First-principles data

According to DFT-PBEsol, the U₂Co₃Si(101̄0) surface (P6₃/mmc) (8.7 Å film) has a magnetic moment of 0.21 μB per atom.
According to WC, the CsGeBiBr₆(112̄0) surface (P312) (10.9 Å film) has an ionization energy of 6.15 eV.
At the DFT (LDA) level, the TiRuRhZn(1 1 0) surface (F4̄3m) (10.6 Å film) (remark: doubtful: it includes the strain energy of another functional's geometry) shows a surface energy of 2.35 J/m².
According to DFT-r2SCAN, a neutral Rh vacancy (V_Rh) (site 4 of 4) in Ta₂MoRh₉ (P4/mmm) (48-atom cell) has a density of states within about 0.4 eV of the Fermi level of 0.609 states/eV per atom.
At the SOGGA level, Nb substituting for Pt (site 2 of 2) in a sheet of HfPt3Se8 (1 in 9) shows a work function of 4.73 eV.
At the PET-OMAD-S+D3(BJ) (machine-learned potential) level, Sn2BiSbSe2S3 (Cm) shows a transverse speed of sound in a polycrystal of 1.845 km/s and an elastic Debye temperature of 210.3 K.
At the r2SCAN+SOC level, the neutral Ba self-interstitial (Baᵢ) in BaGa₃Si (I4mm) (45-atom cell) shows a density of states within about 0.4 eV of the Fermi level of 0.296 states/eV per atom.
At the mBEEF level, SnZr₂MoS₈ (C2/m) shows a density of states within about 0.4 eV of the Fermi level of 0.371 states/eV per atom.
At the v2-sregTM level, Co3PdNi4 (Pmm2) shows a density of states within about 0.4 eV of the Fermi level of 1.092 states/eV per atom, a spin polarisation near the Fermi level of -70.66 % and a largest spin moment on one atom of 1.850 μB.
According to r2SCAN+rVV10, the In₃Ga₂As₂Sb₃(1 0 0) surface (I4̄m2) (4.4 Å film) has an electron affinity of 4.17 eV.
According to SevenNet-0 (machine-learned potential), Be₄FeRu₃Si₄ (Imm2) has a formation energy of -0.49 eV per atom.
According to DFT-PBEsol, PrMn₂Ge₂ (I4/mmm) has a lattice constant a of 3.946 Å, a lattice constant c of 10.60 Å, a density of 7.967 g/cm³, a mean distance to the nearest neighbour of 2.530 Å and a shortest distance between two atoms of 2.393 Å. When it is measured, a = 4.117, c = 10.902 Å (ThCr2Si2 type, powder, X-ray diffraction).
According to DFT-PBEsol, substitutional Ga on the Ca site (Ga_Ca) (6-fold site) in Ca₅Ir₃O₁₂ (P6̄2m) (1 in 10) has a substitution energy of 3.86 eV.
According to r2SCAN+rVV10, a neutral Cu interstitial in Ge3Sb2SeTe5 (Cm) (33-atom cell, from the pure elements) has a formation energy of 1.17 eV.
According to DFT-HSE06, a neutral La vacancy (13-fold site) in La4Ni3Sb8 (P-4m2) (30-atom cell) has a density of states within about 0.4 eV of the Fermi level of 0.403 states/eV per atom.
According to DFT-r2SCAN, the neutral Ti self-interstitial (Tiᵢ) in TiVSn₂S₈ (C2/m) (24-atom cell, from the pure elements) has a formation energy of -3.62 eV.
According to DFT-r2SCAN, LaY₃PtCu₃ (Pmm2) has a mean distance from La to its 7 nearest neighbours of 3.037 Å.
According to GW (G0W0@r2SCAN), substitutional S on the Cl site (S_Cl) in ZnN₄H₈Cl₂ (C2/m) (1 in 6) has a calculated widest gap near the Fermi level of 3.446 eV and a calculated gap between filled and empty levels of 2.735 eV.
According to GFN1-xTB (tight binding), Au substituting for Nb in NbS (P-3m1) (1 in 18) (remark: doubtful: it relaxed to a cell whose proportions differ from the given one's by over 8%) has a density of states within about 0.4 eV of the Fermi level of 1.456 states/eV per atom.
At the DFT (LDA) level, Sn₆AsP₂Se₆ (C2/m) (remark: doubtful: it includes the strain energy of another functional's geometry) shows an energy of mixing from Sn2PSe2 and Sn2AsSe2 in the R-3m structure of 1.631 meV/atom.
According to PET-OMAD-S (machine-learned potential), neutral antisite vanadium on the Ge sublattice in Ti₂VSi₂Ge (Cmmm) (36-atom cell, from the pure elements) has a formation energy of 0.53 eV.
At the r2SCAN+SOC level, substitutional Ge on the Pt site (Ge_Pt) in L11 PtCu (1 in 16) (remark: doubtful: it includes the strain energy of another functional's geometry) shows a substitution energy of 0.50 eV.
According to DFT-r2SCAN, La₂Ni₄SbAs₃ (P4̄m2) has a density of states within about 0.4 eV of the Fermi level of 0.522 states/eV per atom.
At the vdW-DF-cx level, Be2SeTe (I-42d) shows a hole mass (harmonic mean over directions) of 0.408 m_e.
At the DFT-r2SCAN level, TiS (titanium monosulphide) (P6₃/mmc) shows a density of states within about 0.4 eV of the Fermi level of 0.613 states/eV per atom.
According to WC, NaO (disodium peroxide) (P6̄m2) has a bulk modulus of 47 GPa.
At the optPBE-vdW level, substitutional Ge on the In site (Ge_In) in Ca₂Cu₃InGa₄ (P4̄m2) (1 in 4) (remark: doubtful: it includes the strain energy of another functional's geometry) shows a substitution energy of -0.20 eV.
At the DFT-PBEsol level, substitutional B on the Al site (B_Al) (site 2 of 4) in In₃GaAl₄As₈ (Pm) (6.25% B) shows a calculated widest gap near the Fermi level of 0.639 eV and a calculated gap between filled and empty levels of 0.639 eV.
According to DFT (LDA), a neutral Be vacancy in LiBeAs (P63mc) (72-atom cell, from the pure elements) (remark: doubtful: it includes the strain energy of another functional's geometry) has a formation energy of 1.12 eV.
At the MACE-MPA-0 (machine-learned potential) level, substitutional Zr on the Hf site (Zr_Hf) in HfNb₂Mo (F4̄3m) (1 in 8) shows a substitution energy of 0.07 eV.
According to DFT-r2SCAN, the Sc₂Cu₂Sn(1 0 0) surface (P4/mbm) (7.1 Å film) (remark: doubtful) has a density of states within about 0.2 eV of the Fermi level of 0.701 states/eV per atom.
According to DFT-PBEsol, substitutional Sb on the S site (Sb_S) in PtRh₂S₄ (I4₁/amd) (1 in 16) has a density of states within about 0.4 eV of the Fermi level of 0.467 states/eV per atom.